Computed values

the reaction CH3OH* → CH3O* + H* on Si-terminated C49-TiSi2(021) (axes a < c < b) by harmonic transition-state theory on rev-vdW-DF2 (remark: this method missed its lab check on barriers) => decadic logarithm of the forward rate coefficient in s⁻¹ at 200 °C 10.0, decadic logarithm of the forward rate coefficient in s⁻¹ at 300 °C 10.3, decadic logarithm of the forward rate coefficient in s⁻¹ at 400 °C 10.6, log10 of the reverse rate constant in s⁻¹ at 300 °C, per site at unit coverages -2.7, log10 γ at 300 °C, γ = reaction probability per gas-surface collision -1.5
CH3O* → CH3* + O* on the Al-terminated θ-CuAl2(001) surface by harmonic transition-state theory on rev-vdW-DF2 (remark: this method missed its lab check on barriers) => decadic logarithm of the forward rate coefficient in s⁻¹ at 200 °C 2.8, decadic logarithm of the forward rate coefficient in s⁻¹ at 300 °C 4.8, decadic logarithm of the forward rate coefficient in s⁻¹ at 400 °C 6.2, log10 of the reverse rate constant in s⁻¹ at 300 °C, per site at unit coverages -8.9
Si(CH3)2(OH)* → Si(CH3)(OH)* + CH3* on Mo(110) by harmonic transition-state theory on r2SCAN+rVV10//rev-vdW-DF2 (remark: the same calculation in rev-vdW-DF2 missed its lab check on barriers) => decadic logarithm of the forward rate coefficient in s⁻¹ at 200 °C 7.4, decadic logarithm of the forward rate coefficient in s⁻¹ at 300 °C 8.3, decadic logarithm of the forward rate coefficient in s⁻¹ at 400 °C 8.9, log10 of the reverse rate constant in s⁻¹ at 300 °C, per site at unit coverages 4.3
SiIN(CH3)2(a) → N(CH3)2(a) + SiI(a) at the Si-terminated NbSi2(10-12) surface by harmonic transition-state theory on r2SCAN+rVV10//rev-vdW-DF2 (remark: the same calculation in rev-vdW-DF2 missed its lab check on barriers) => decadic logarithm of the forward rate coefficient in s⁻¹ at 200 °C 9.6, decadic logarithm of the forward rate coefficient in s⁻¹ at 300 °C 10.2, decadic logarithm of the forward rate coefficient in s⁻¹ at 400 °C 10.7